PBEsol (partly with r²SCAN force constants) + T-matrix and Boltzmann transport gives Bi_Si in zinc-blende silicon carbide (q = +1, n_def = 1 × 10²⁰ cm⁻³, no scattering by free carriers) (remark: the same calculation in r2SCAN missed its lab check on dopants that give free carriers; the defect's scattering is probably a little low; from a small supercell, whose images affect the defect strongly) a lattice thermal conductivity at 300 K (with only the defect's force-constant change) of 341 W/(m K).